DFT results

Sc$_2$NbVO$_8$ in No. 38 by TPSS (remark: doubtful: it includes the strain energy of another functional's geometry) -> mixing energy relative to ScVO$_4$ and ScNbO$_4$ in the Cmcm structure 6.693 meV atom⁻¹